revPBE gives SrPb2Zr3O9 in Amm2 a calculated smallest direct gap of 3.526 eV.
SevenNet-l3i5 (machine-learned potential) gives VHfN2 in #40 a highest zone-centre vibration of the computed cell of 717.0 cm⁻¹ and an energy relative to the P-6m2 order of 13.14 meV/atom.